Calculated properties

Cs3WO3F3 in R3 was studied in Hartree-Fock, where its calculated bandgap equals 14.1 eV. Within DFT-PBEsol, tantalum(V) oxide (Ta2O5) in Cmmm (under 6 GPa pressure) is found to have a lattice parameter a of 3.811 Å, a length of lattice vector b of 12.90 Å, a c-axis length of 3.839 Å, a theoretical density of 7.775 g cm⁻³, a ⟨dNN⟩ of 1.920 Å and a shortest O nearest-neighbour distance of 1.888 Å. Measurements on Ta2O5 (α (tetragonal)) at ambient pressure find a density of 8.37 g/cm³ (296 K). Within DD-RSH-CAM, Zn3S2Te in I-4m2 (uniaxial [001] strain of -1%) is found to have a calculated Eg^dir of 2.524 eV. Within r2SCAN+D3(BJ)+SOC, TaN in P-62m (+0.8% biaxial strain in the (0001) plane) is found to have a calculated bandgap of 0.0 eV. In experiments on unstrained TaN (ε, hexagonal, P-62m), the band gap is 0 eV (a metal, no gap). BeHgS2 in Pmc21 was studied in DFT (LDA), where its calculated bandgap equals 1.0 eV. Within HSE12s, MgHfN2 in I41/amd is found to have a calculated Eg^dir of 1.864 eV. Within DFT (r2SCAN), Pd2PtSn in P4/mmm is found to have a density of states within about 0.2 eV of the Fermi energy of 0.223 states/eV per atom and an average Fermi velocity of 3.050 10⁵ m/s. Within HISS, AgPbSeF in P4/nmm (-0.5% biaxial strain in the (001) plane) is found to have a calculated Eg^dir of 2.740 eV. Within hybrid DFT (HSE06), Hf2V2CN3 in Cmmm is found to have a formation energy of -1.2 eV per atom. Within DFT (r2SCAN), CsKZrF6 in P312 (remark: without LO-TO splitting) is found to have an ω_max(Γ) of 566 cm-1. In2Al5P3As4 in R3m (uniaxial [0001] strain of -3%) was studied in hybrid DFT (HSE06), where its calculated Eg^dir equals 2.271 eV. WPdSi2 in P4/mmm was studied in hybrid DFT (HSE06) (remark: doubtful: it includes the strain energy of another functional's geometry), where its formation energy equals -0.1 eV per atom.